Simulation summary

| compound | case | theory | remark | lg of the substrate-to-substrate uptake rate ratio, Rh(111) divided by SiO2, T = 150 °C |
|---|---|---|---|---|
| bare Rh(111) vs. a-SiO2 (4.1 OH/nm²) | initial uptake of tricarbonyl(trimethylenemethane)ruthenium with no inhibitor, at 10 Pa precursor | transition-state theory on optB88-vdW//r2SCAN+rVV10 (no better than guessing on published processes) | r2SCAN+rVV10 missed its lab check on sticking probabilities; first steps on ideal surfaces, not a film's selectivity; one patch of a glass that a learned potential made; the reference surface relaxed to a lower form; the slab has a lower form; this approach missed its lab check on selectivity; uptake on Rh(111) may be too high | 4.6 |